formula	space group	theory	remark	energy of mixing from La3Li3Bi4 and La3Li3Sb4 in the I-43d structure [meV/atom]
La3Li3Bi2Sb2	I-4	HSE06	doubtful: it includes the strain energy of another functional's geometry	2.742